Calculated properties

hydroxylated MgO(111), with 13.1 bridging OH per nm², F atom (bonded to 3 Mg of the surface) of reacted WF6 (split into F5OW (with O from the slab, with no bond to the surface) and F (on Mg)), coverage 1.09 per nm²
functional: r2SCAN on r2SCAN+rVV10 geometries
remark: other products may be lower
ground-state q_Bader(F): -0.88 e
F Bader charge (core-hole state, incl. hole charge): -0.04 e
ΔN_Bader of the adsorbate (core-hole state minus ground state, overestimates charge transfer): 0.10